{"compound": "OH-terminated α-cristobalite SiO2(101) with 4.9 single Si-OH groups per nm²", "system": "band of the free O-H stretch of weakly hydrogen-bonded OH2 bonded to Y (one mode per cell) at the reacting site after the step Y-O-H* + HfCl4 → Y-O-HfCl3* + HCl (earlier: YCp3 binds at O-H and loses Cp as CpH, then H2O replaces the grafted group's Cp with OH, releasing CpH (twice)), supercell cross-section 1.6 nm²", "method": "r2SCAN+rVV10", "remark": "such values missed their lab check in r2SCAN+rVV10; one OH had gained or lost an atom beforehand, which the equation doesn't show; the product may have lower forms", "harmonic frequency ω [cm⁻¹]": 3775, "ω_harm (D in place of H) [cm⁻¹]": 2758}
{"compound": "HfO2", "space_group": "Pca21", "system": "C on O's site next to Sr on Hf's site, charge +1, at a 3-fold site of O, C1 symmetry, local vibrational mode: the highest of 2", "method": "HSE06 at r2SCAN's lattice", "remark": "its lab check passed, but had no case like this", "harmonic frequency ω [cm⁻¹]": 1127}